Computed values

BaCu<sub>4</sub>P<sub>2</sub>(10-11) surface (R-3m), 6.9 Å thin film by LDA (remark: doubtful: the cells may differ in a second way, such as a distortion that only some of them made, so their differences needn't come from the stated change) → work function 1.89 eV
Ta<sub>2</sub>MoGa<sub>2</sub>(1 0 0) surface (P4/mbm), 10.0 Å thin film by PBEsol → work function 4.49 eV